First-principles data

ordered ZnTe₀.₅S₀.₅ (R3m, #160) by the study of doping limits (r2SCAN, against HSE06's band edges) -> Fermi-level limit for hole doping, measured upward from the top of the valence band -0.87 eV, n-type doping limit below the CBM -0.16 eV
full-Heusler TiRu₂Ge by the study of doping limits (r2SCAN, against HSE06's band edges) -> Fermi-level limit for hole doping, measured upward from the top of the valence band -2.09 eV, n-type doping limit below the CBM 0.30 eV
CsYO2 (P63/mmc) by the study of doping limits (r2SCAN, against HSE06's band edges) -> Fermi-level limit for hole doping, measured upward from the top of the valence band 0.51 eV, n-type doping limit below the CBM 0.98 eV
HfP₂S₆ (P4₂/m, #84) by the study of doping limits (r2SCAN+rVV10, against HSE06's band edges) -> Fermi-level limit for hole doping, measured upward from the top of the valence band 0.03 eV
Al₄MgLi₂Te₈ (C2, #5) by the study of doping limits (r2SCAN+rVV10, against HSE06's band edges) -> Fermi-level limit for hole doping, measured upward from the top of the valence band 0.80 eV, n-type doping limit below the CBM 1.19 eV, lesser of the p-type doping limit above EV and the n-type doping limit below EC 0.80 eV
ScAl3C3 (P63/mmc) by the study of doping limits (r2SCAN, against HSE06's band edges) -> Fermi-level limit for hole doping, measured upward from the top of the valence band -0.22 eV, n-type doping limit below the CBM -0.94 eV
TiHfBa₂O₆ (Fm-3m, #225) by the study of doping limits (r2SCAN, against HSE06's band edges) -> Fermi-level limit for hole doping, measured upward from the top of the valence band 0.86 eV, n-type doping limit below the CBM -0.56 eV
Cd2O(CO3) (Pnma) by the study of doping limits (r2SCAN, against HSE06's band edges) -> Fermi-level limit for hole doping, measured upward from the top of the valence band 0.95 eV